Simulation summary

compound  space group  case  method  remark  result  measured
K2SnSeTe  P-1  P substituting for Se, 1 in 6  DD-PBE0  -  computed max. energy gap near EF 1.147 eV; computed E_LUMO − E_HOMO 0.000 eV  -
Cu12Pt3Ni  Im-3m  -  EAM (force field)  -  shear sound speed (polycrystalline) 2.134 km/s; Debye temperature (elastic) 314.4 K  -
MoTaS2Se2  P3m1  neutral Mo antisite on the Se site (site 1 of 4), simulation box of 36 atoms  HSE06  -  density of states within about 0.4 eV of the Fermi energy 0.378 states/eV per atom  -
A15 SnMo3  -  Na incorporated on the Sn sublattice, 1 out of 8  optB88-vdW  doubtful: it includes the strain energy of another functional's geometry  substitutional energy 2.09 eV  -
Ti5NbC6  C2/m  (010) surface, thickness t = 4.6 Å  r2SCAN  -  computed E_gap 0.00 eV  -
Cu4PtMg  F-43m  -  r2SCAN  -  density of states within about 0.4 eV of the Fermi energy 0.341 states/eV per atom  -
Pb5SSe3Te  Cm  -  PBEsol  doubtful: the gap is so narrow that the bands may be inverted  effective mass of electrons 0.11 m_0  -
BiKSeTe  R3m  -  HISS+SOC  -  computed E_gap 1.12 eV  -
Mg2Sr2SiGe  P4mm  neutral Mg monovacancy, vs. pure elements, 24 atoms/cell  r2SCAN  -  formation enthalpy 2.00 eV  -
FeBaTeO6  P312  -  MACE-MPA-0 (machine-learned potential)  -  atomic volume 15.9 Å^3/atom  -
PdCaP  Pmc21  -  MACE-MPA-0 (machine-learned potential)  -  ΔHf -1.02 eV per atom  -
monoclinic Cu2GeS3  Cc  -  r2SCAN  -  ΔHf -0.43 eV per atom  formation enthalpy -226 kJ/mol (298 K, EMF)